Calculated properties

## Fe₃V₂Sb(PO₄)₆ (No. 146)
HSE results
largest absolute integrated magnetization in any Fe atomic sphere: 4.06 μB
largest absolute integrated magnetization in any V atomic sphere: 2.29 μB